Within PBE, B4AlSbAs4 (space group Cm) is found to have a shortest distance from B to its first shell of neighbours of 2.083 Å and a longest distance from B to its first shell of neighbours of 2.304 Å. WCrB8 (space group C2/m) was studied in PBE, where its shortest distance from B to its first shell of neighbours equals 1.750 Å and its longest distance from B to its first shell of neighbours equals 2.288 Å. monoclinic Ni4B3 was studied in PBE, where its shortest distance from B to its first shell of neighbours equals 1.872 Å and its longest distance from B to its first shell of neighbours equals 2.137 Å. NaBS2 (space group P21/c) was studied in PBEsol, where its shortest distance from B to its first shell of neighbours equals 1.785 Å and its longest distance from B to its first shell of neighbours equals 1.852 Å.